Computed values

1. H-covered Si(001)-2×1, calculated in a cell of four dimers, reaction H* + H* → H2(g) (recombinative desorption) at neighbouring atoms of two dimers in one row (Si-H and Si-H), 1.18 nm² surface cell: transition-state theory on HSE06-D3(BJ)//r2SCAN+rVV10 (remark: r2SCAN+rVV10 missed its lab check on barriers) log10 of the rate constant of crossing the barrier in s⁻¹ (400 °C) -3.0, log10 of the rate constant of crossing the barrier in s⁻¹ (600 °C) 1.0, log10 of the rate constant of crossing the barrier in s⁻¹ (800 °C) 3.4, log10 of the rate constant of crossing the barrier in s⁻¹ (1000 °C) 5.1
2. a-SiO₂ surface, OH coverage 4.1 nm⁻², etch step (*O)SiF3 + HF(g) + HF(g) → *OH + HF(g) + SiF4(g) (HF breaking the last Si-O back bond, with a second HF as the proton's relay; once the site has reacted with 2 HF), initial Si site coordination: 3 F at 1.57/1.57/1.57 Å + 1 O at 1.59 Å, A_cell = 1.45 nm²: transition-state theory on r2SCAN+rVV10 (remark: this method missed its lab check on barriers; a higher saddle may lie on the way; a lower path may exist; one patch of a glass that a learned potential made; one site of one small amorphous model; the surface is metastable, as it has a lower form) log10 of the rate constant of crossing the barrier in s⁻¹ (from the adsorbed state, 25 °C) -8.3, log10 of the rate constant of crossing the barrier in s⁻¹ (from the adsorbed state, 250 °C) 0.2, log10 of the rate constant of crossing the barrier in s⁻¹ (from the adsorbed state, 600 °C) 4.7